DFT results

crystal  symmetry  system  method  remark  result
YPd5S  P4/mmm  -  BEEF-vdW  -  density of states N(E) averaged over approximately EF ± 0.2 eV 0.548 states/eV per atom
Ta (tantalum)  Im-3m, No. 229  shear strain of +1.12% between the [001] and [110] directions  HSE06  -  density of states N(E) averaged over approximately EF ± 0.2 eV 1.072 states/eV per atom; avg. Fermi velocity vF 7.070 10⁵ m/s
ZnMnSrP  P4/nmm, No. 129  -  PBEsol  -  density of states N(E) averaged over approximately EF ± 0.2 eV 0.547 states/eV per atom; spin polarization near the Fermi level -11.90 %; maximum local spin moment 1.444 Bohr magnetons
Cr2B3  Cmcm, No. 63  -  LAK  -  density of states N(E) averaged over approximately EF ± 0.2 eV 0.541 states/eV per atom
Sn3InPd2Ca2  Cm, No. 8  -  PBEsol  -  density of states N(E) averaged over approximately EF ± 0.2 eV 0.382 states/eV per atom
Al2NiCo2Ru  P3m1, No. 156  -  PBEsol  -  density of states N(E) averaged over approximately EF ± 0.2 eV 0.841 states/eV per atom; spin polarization near the Fermi level 5.68 %; maximum local spin moment 0.732 Bohr magnetons
TaAl2C2  C2/c, No. 15  -  WC  -  density of states N(E) averaged over approximately EF ± 0.2 eV 0.257 states/eV per atom
In4AgPt2  R-3m, No. 166  -  optB88-vdW  -  density of states N(E) averaged over approximately EF ± 0.2 eV 0.420 states/eV per atom
FePt2Co2  Imm2, No. 44  -  r2SCAN  -  density of states N(E) averaged over approximately EF ± 0.2 eV 0.701 states/eV per atom; spin polarization near the Fermi level -59.28 %; maximum local spin moment 3.077 Bohr magnetons
famatinite-type Cu3SbSe4  -  +2% uniaxial deformation along [001], cell otherwise fixed  AM05  -  density of states N(E) averaged over approximately EF ± 0.2 eV 0.417 states/eV per atom; E_strain 2.507 meV per atom; applied uniaxial stress (σ > 0 for tension) 1.636 GPa
CoB  Pnma  +0.75% biaxial strain in the (100) plane  r2SCAN  -  density of states N(E) averaged over approximately EF ± 0.2 eV 0.171 states/eV per atom; E_strain 1.276 meV per atom; mean biaxial stress (tension positive) 3.917 GPa
SnIn2Ni5  I4/mmm, No. 139  -  PBEsol  doubtful  density of states N(E) averaged over approximately EF ± 0.2 eV 0.603 states/eV per atom
GaCu4Y  Cmmm, No. 65  -  r2SCAN  -  density of states N(E) averaged over approximately EF ± 0.2 eV 0.439 states/eV per atom
OsNb3  P4/mmm, No. 123  -  AM05+SOC  -  density of states N(E) averaged over approximately EF ± 0.2 eV 0.498 states/eV per atom
MnRhCoSi  F-43m  -  HSE06  -  density of states N(E) averaged over approximately EF ± 0.2 eV 0.215 states/eV per atom; spin polarization near the Fermi level 61.88 %; maximum local spin moment 3.768 Bohr magnetons
TiNi2Pt  P4/mmm  +3% biaxial strain in the (001) plane, other dimensions held  N12  doubtful: the average over energy may be far from the value at the Fermi level itself, and can even change the other way  density of states N(E) averaged over approximately EF ± 0.2 eV 0.725 states/eV per atom
CuW4Nb2Ta  R-3m, No. 166  -  GAM  -  density of states N(E) averaged over approximately EF ± 0.2 eV 0.708 states/eV per atom
Cu2Ag2Co3  Cm, No. 8  P = 5 GPa  r2SCAN  -  density of states N(E) averaged over approximately EF ± 0.2 eV 0.529 states/eV per atom; spin polarization near the Fermi level -53.05 %; maximum local spin moment 2.009 Bohr magnetons
TiZrHfSe6  Cm, No. 8  -  LDA  -  density of states N(E) averaged over approximately EF ± 0.2 eV 0.134 states/eV per atom
InCuCo  I4mm, No. 107  P = 8 GPa  BEEF-vdW  -  density of states N(E) averaged over approximately EF ± 0.2 eV 0.637 states/eV per atom; avg. Fermi velocity vF 3.158 10⁵ m/s
ZnZrMg  P4/nmm, No. 129  shear strain of +3% between the [100] and [001] directions  r2SCAN  -  density of states N(E) averaged over approximately EF ± 0.2 eV 0.522 states/eV per atom; E_strain 3.442 meV per atom; shear stress σs 1.864 GPa
NiPt6Co  P4/mmm, No. 123  -  LDA  -  density of states N(E) averaged over approximately EF ± 0.2 eV 1.345 states/eV per atom; spin polarization near the Fermi level -30.27 %; maximum local spin moment 1.905 Bohr magnetons; spin-orbit-induced magnetic anisotropy energy (positive for an easy axis) 0.023 meV per atom; magneto-crystalline anisotropy energy (MAE) per volume (positive values favour an easy axis) 0.272 MJ/m³; orbital magnetic moment of the most magnetic element -0.023 Bohr magnetons
Ni2Ru3Mo5  Cm, No. 8  P = 5 GPa  PBEsol  -  density of states N(E) averaged over approximately EF ± 0.2 eV 0.932 states/eV per atom
CrMo2N  P6_3/mmc, No. 194  -  r2SCAN  -  density of states N(E) averaged over approximately EF ± 0.2 eV 0.619 states/eV per atom; spin polarization near the Fermi level 30.15 %; maximum local spin moment 2.765 Bohr magnetons